Calculated properties

Calculations on an inhibitor layer of acetylacetone (enol) (bound by Hacac + NH2* → C5H7O2* + NH3) on a-Si3N4 slab terminated by NH2 (4.3 nm⁻²) and NH (4.3 nm⁻²) (1.16 nm² cell) with optB88-vdW//r²SCAN+rVV10 (remark: r2SCAN+rVV10 missed its lab check on layers' densities and losses; one patch of a glass that a learned potential made; the slab has a lower form; this layer may not form) yield a saturation packing density, limited by available sites or by a loss of over 0.5 eV in energy gain relative to the first molecule of 3.4 molecules per nm².
With r²SCAN+rVV10, we obtain for an inhibitor layer of CF3COOH (bound by CF3COOH → C2O2F3* + ½ H2) on Cu(111) (clean surface) (1.48 nm² cell) (remark: this method missed its lab check on layers' densities and losses) a saturation packing density, limited by available sites or by a loss of over 0.5 eV in energy gain relative to the first molecule of 6.1 molecules per nm².
Calculations on an inhibitor layer of 1,2,4-triazole (bound by triazole + OH* → C2H2N3* + H2O) on methylated amorphous SiO2 with 2.8 Si-CH3/nm² and 1.4 OH/nm² (model of SiOCH) (1.45 nm² cell) with ωB97M-V//r²SCAN+rVV10 (remark: r2SCAN+rVV10 missed its lab check on layers' densities and losses; another form might fill its gaps; one patch of a glass that a learned potential made; the slab may have a lower form; this layer may not form) yield a saturation packing density, limited by available sites or by a loss of over 0.6 eV in energy gain relative to the first molecule of 0.7 molecules per nm².
With ωB97M-V//r²SCAN+rVV10, we obtain for an inhibitor layer of butanethiol (bound by BuSH + F* → C4H9S* + HF) on a-HfO2 with 6.7 F/nm² (1.19 nm² cell) (remark: r2SCAN+rVV10 missed its lab check on layers' densities and losses; one patch of a glass that a learned potential made; sensitive to the site; the full layer is unfavourable at 200 °C and 100 Pa; the slab has a lower form; this layer may not form) a saturation packing density, limited by available sites or by a loss of over 0.8 eV in energy gain relative to the first molecule of 4.2 molecules per nm².
Calculations on an inhibitor layer of ethanol (bound by EtOH + OH* → C2H5O* + H2O) on non-crystalline Al2O3 with 7.2 surface OH groups per square nanometer (1.11 nm² cell) with r²SCAN+rVV10 (remark: this method missed its lab check on layers' densities and losses; one patch of a glass that a learned potential made; the slab has a lower form) yield a saturation packing density, limited by available sites or by a loss of over 0.6 eV in energy gain relative to the first molecule of 5.4 molecules per nm².
Calculations on an inhibitor layer of 1,3-dimethylimidazol-2-ylidene (bound by IMe → C5H7N2* + ½ H2) on clean (100)-oriented TiN surface (1.78 nm² cell) with rev-vdW-DF2//r²SCAN+rVV10 (remark: r2SCAN+rVV10 missed its lab check on layers' densities and losses) yield a saturation packing density, limited by available sites or by a loss of over 0.5 eV in energy gain relative to the first molecule of 3.4 molecules per nm².
Calculations on an inhibitor layer of (dimethylamino)trimethylsilane (bound by SiMe3(NMe2) → SiC3H9* + C2H6N*) on bare TiSi2 (C54) (001) (1.57 nm² cell) with RPBE//r²SCAN+rVV10 (remark: r2SCAN+rVV10 missed its lab check on layers' densities and losses; the slab has a lower form) yield a saturation packing density, limited by available sites or by a loss of over 0.5 eV in energy gain relative to the first molecule of 1.3 molecules per nm².
With r²SCAN+rVV10, we obtain for an inhibitor layer of methanesulfonic acid (bound by MeSO3H → CH3SO3* + ½ H2) on W(110) (clean surface) (1.48 nm² cell) (remark: this method missed its lab check on layers' densities and losses) a saturation packing density, limited by available sites or by a loss of over 2.0 eV in energy gain relative to the first molecule of 6.1 molecules per nm².
Calculations on an inhibitor layer of trimethoxy(propyl)silane (bound by Si(nPr)(OMe)3 + H* → SiC5H13O2* + CH4O) on amorphous TiO2 with 4.1 OH per nm² (1.46 nm² cell) with r²SCAN+rVV10 (remark: this method missed its lab check on layers' densities and losses; one patch of a glass that a learned potential made; sensitive to the site) yield a saturation packing density, limited by available sites or by a loss of over 0.8 eV in energy gain relative to the first molecule of 2.0 molecules per nm².
Calculations on an inhibitor layer of CF3C2H4SH (bound by CF3C2H4SH → C3H4SF3* + ½ H2) on Ru(0001) (clean surface) (1.57 nm² cell) with r²SCAN+rVV10 (remark: this method missed its lab check on layers' densities and losses) yield a saturation packing density, limited by available sites or by a loss of over 2.0 eV in energy gain relative to the first molecule of 5.7 molecules per nm².
With ωB97M-V//r²SCAN+rVV10, we obtain for an inhibitor layer of aniline (bound by aniline → C6H6N* + H*, opening a bond of the surface) on Si(100)(2×1) saturated with one OH/H pair per dimer (all OH on one side of the row) (1.18 nm² cell) (remark: r2SCAN+rVV10 missed its lab check on layers' densities and losses; this layer may not form) a saturation packing density, limited by available sites or by a loss of over 0.5 eV in energy gain relative to the first molecule of 2.5 molecules per nm².
With rev-vdW-DF2//r²SCAN+rVV10, we obtain for an inhibitor layer of 2,2,6,6-tetramethyl-3,5-heptanedione (enol) (bound by Hthd → C11H19O2* + ½ H2) on Mo(110) (clean surface) (1.54 nm² cell) (remark: r2SCAN+rVV10 missed its lab check on layers' densities and losses) a saturation packing density, limited by available sites or by a loss of over 2.0 eV in energy gain relative to the first molecule of 1.3 molecules per nm².
Calculations on an inhibitor layer of bis(dimethylamino)dimethylsilane (bound by SiMe2(NMe2)2 + H* → SiC4H12N* + C2H7N) on Cu2O(100) with a bridging OH density of 5.6 nm⁻², as a model of the native oxide on Cu (1.43 nm² cell) with rev-vdW-DF2//r²SCAN+rVV10 (remark: r2SCAN+rVV10 missed its lab check on layers' densities and losses) yield a saturation packing density, limited by available sites or by a loss of over 0.5 eV in energy gain relative to the first molecule of 1.4 molecules per nm².
Calculations on an inhibitor layer of butanethiol (bound by BuSH + OH* → C4H9S* + H2O) on model native oxide of Mo: a-MoO3, 4.1 OH nm⁻² (1.46 nm² cell) with rev-vdW-DF2//r²SCAN+rVV10 (remark: r2SCAN+rVV10 missed its lab check on layers' densities and losses; one patch of a glass that a learned potential made; the full layer is unfavourable at 200 °C and 100 Pa; this layer may not form) yield a saturation packing density, limited by available sites or by a loss of over 0.5 eV in energy gain relative to the first molecule of 4.1 molecules per nm².
With r²SCAN+rVV10, we obtain for an inhibitor layer of (dimethylamino)trimethylsilane (bound by SiMe3(NMe2) + H* → SiC3H9* + C2H7N) on amorphous Si2N2O surface model with NH2, OH and NH groups at respective areal densities of 1.7, 3.4 and 3.4 nm⁻² (1.18 nm² cell) (remark: this method missed its lab check on layers' densities and losses; one patch of a glass that a learned potential made; the slab has a lower form) a saturation packing density, limited by available sites or by a loss of over 0.6 eV in energy gain relative to the first molecule of 2.5 molecules per nm².
With rev-vdW-DF2//r²SCAN+rVV10, we obtain for an inhibitor layer of butanethiol (bound by BuSH + OH* → C4H9S* + H2O) on (0001)-oriented hexagonal La2O3 with a hydroxyl-terminated surface carrying 10.0 OH sites per nm² (1.20 nm² cell) (remark: r2SCAN+rVV10 missed its lab check on layers' densities and losses; the slab has a lower form) a saturation packing density, limited by available sites or by a loss of over 1.0 eV in energy gain relative to the first molecule of 5.8 molecules per nm².
With RPBE//r²SCAN+rVV10, we obtain for an inhibitor layer of butanethiol (bound by BuSH + OH* → C4H9S* + H2O) on disordered RuO2 layer on Ru(0001), with 3.8 OH per nm² (a model of ruthenium's native oxide) (1.57 nm² cell) (remark: r2SCAN+rVV10 missed its lab check on layers' densities and losses; its electronic state is in doubt; one patch of a glass that a learned potential made; sensitive to the site) a saturation packing density, limited by available sites or by a loss of over 1.0 eV in energy gain relative to the first molecule of 3.8 molecules per nm².